DFT results

Compound; Symmetry; System; Functional; Remark; Result
the aqueous oxidation of the Ge-Si bond of GeF3-SiH3 (a cluster model of SiGe) by H2O2; -; 3 further explicit waters, etchant at 1 mol/L, an alternative to the lowest path found, multistep oxidation; ωB97M-V/C-PCM//B3LYP-D4; "this method missed its lab check; rough, as a constrained structure stands in for a saddle; ωB97M-V's barriers for Ge and SiGe are far above those from measured etch rates"; Δ‡G at 25 °C (greatest increase from the reactants or any preceding local minimum) 77.3 kJ/mol
niobium; Im-3m; substitutional Ge (Ge_Nb); GGA-PBEsol; "this method makes the host too soft in shear; this method missed its lab check"; "ΔE_f at a hydrostatic volume change ΔV/V_0 = -1.5% -63 meV; ΔE_f at a hydrostatic volume change ΔV/V_0 = +1.5% 59 meV; change in defect formation energy at -2% biaxial strain in the (110) plane -49 meV; change in defect formation energy at +2% biaxial strain in the (110) plane 46 meV; strain-induced shift in formation energy, uniaxial stress along [100], ε = -1% -17 meV; strain-induced shift in formation energy, uniaxial stress along [100], ε = +1% 8 meV"
first transition state in the aqueous cleavage of the Si-N bond of Si(NH2)-NH at a corner of the cage Si4(NH)6, whose other corners bear H (a cluster model of silicon nitride) by OH⁻; -; "3 further explicit waters, etchant at 1 mol/L, associative path; at this point: Si-O forms"; B3LYP-D4/C-PCM; -; "Si-N bond distance (bond to the leaving group) 1.784 Å; absolute value of the imaginary frequency 142 cm⁻¹; Si-O distance (forming bond) 2.488 Å; bond angle between the attacking and departing groups 77 °"
a-InZnO (In:Zn = 1:5); -; "Zn atom (bonded to 5 O; to 4 O without the defect; 3.05 Å from the defect) at an O vacancy (charge +2; the missing O was bonded to 3 In; nearest metals In at 2.1 Å, In at 2.3 Å, In at 2.9 Å, Zn at 2.9 Å and Zn at 3.1 Å)"; r²SCAN; "not checked against measurements; a learned potential made the glass; includes a lasting rearrangement of the glass; without the cell's charged background, about 0.2 eV higher per unit of positive charge; with the core hole its sign may differ"; "initial-state Zn 1s core-level binding energy shift relative to the Zn average in the defect-free film -0.18 eV; initial-state Zn 1s core-level binding energy shift relative to the same atom in the defect-free structure -0.37 eV"
gas-phase dissociative ionization e⁻ + TiCl3(NHMe) → TiCl3 + NHMe⁺ (rearranged) + 2 e⁻; -; -; ωB97M-V//ωB97X-D3(BJ); "not checked against measurements; unsure, as CCSD(T) disagrees"; 0 K thermochemical limit for the reaction 9.00 eV
interstitial N2 molecule in 5:1:3 amorphous In-Ga-Zn oxide (ratio In:Ga:Zn); -; at a site beside a void where it rests at charge 0 as an N2 molecule, with N bonded to In at 2.63 Å, and N bonded to Zn at 2.14 Å, Fermi level at the conduction band minimum, against N2 gas; HSE; "a learned potential made the glass; not checked against measurements; without dispersion; one site in one model"; energy of formation for charge state 0 2.16 eV
LaNi2Si; R-3m; averaged over orientations, single crystal with fully diffuse surfaces; r2SCAN + SOC + a Boltzmann size-effect model; "not checked against measurements; its bulk resistivity comes from a calculation that missed its lab check"; "film resistivity ρ at t = 5 nm, T = 295 K 39.8 micro-ohm cm; film resistivity ρ at t = 10 nm, T = 295 K 31.6 micro-ohm cm; film resistivity ρ at t = 20 nm, T = 295 K 27.4 micro-ohm cm; film resistivity ρ at t = 50 nm, T = 295 K 25.0 micro-ohm cm"
InGaZnO4; P2/m; vacancy of In, Ga and Zn ordered in rows, charge 0, spin 1/2, on the In site with 6 O at a mean 2.19 Å, about C1 symmetry, nucleus: O with 1 O at 1.31 Å and 1 In at 2.41 Å, part of the defect and with the most spin; r2SCAN on HSE06 geometries; "the state is in doubt; in a test radical the isotropic part was over 25% off the all-electron value"; "¹⁷O isotropic hyperfine coupling constant -71.4 MHz; ¹⁷O axial hyperfine parameter b with A∥ = a + 2b -84.8 MHz"
RhCp(CO)2 adsorbed on Rh(111) precovered with 5.1 H per nm²; -; slab cell with a surface area of 1.57 nm²; rev-vdW-DF2; this method missed its lab check on clean surfaces; adsorption energy E_ads (negative = bound) -3.13 eV
bromellite (beryllium oxide); -; Cl dopant on an O site (Cl_O); DD-RSH-CAM; "the host's gap may be too wide; this method missed its lab check"; "transition level ε(+1/-1) measured from the VBM 9.81 eV; transition level ε(+1/-1) measured down from the CBM 1.86 eV"
unpassivated Pt(111) surface; -; "reaction SiMe3* → SiMe2* + Me* (further dissociation; following SiMe3(NMe2) → SiMe3* + NMe2*; the grafted Si is bonded to one Pt of the surface), in-plane supercell area 1.07 nm²"; RPBE//r2SCAN+rVV10; "not checked against measurements; its electronic state is in doubt; the initial surface has a lower form"; "energy of reaction 0.32 eV; reaction energy into the product at the optimal site identified -0.37 eV"
an intermediate of the gas-phase ligand exchange HfCl4 + Al(N(CH3)2)3 → Hf(N(CH3)2)Cl3 + Al(N(CH3)2)2Cl; -; singlet, with both the old and the new bonds; ωB97X-D3(BJ); -; "scissile Hf–Cl bond distance 2.69 Å; Mayer bond order (MBO) of the Hf–Cl bond cleaved during the reaction 0.43; scissile Al–N bond distance 1.89 Å; Mayer bond order (MBO) of the Al–N bond cleaved during the reaction 0.72; separation of the hafnium and nitrogen atoms between which the reaction forms a bond 2.36 Å; Mayer bond index of the Hf-N bond that the reaction creates 0.49"